DFT results

Crystal, Symmetry, Method, Remark, Result
tetragonal Ag2NaAsSe4, I-4, DFT-PBEsol, without LO-TO splitting, highest zone-center phonon 260 cm-1
tetragonal YHf2NbO8, I-4, DFT-PBEsol, -, static dielectric constant 34.4
triclinic CuAgSe4O10, P-1, HSE06+D3(BJ), doubtful: it includes the strain energy of another functional's geometry, energy of mixing from AgSe2O5 and CuSe2O5 in the C2/c structure -12.88 meV/atom
trigonal Ca3Bi2, P-3m1, DFT (r2SCAN), doubtful: it relaxed to a cell whose proportions differ from the given one's by over 8%; without LO-TO splitting, highest zone-center phonon 184 cm-1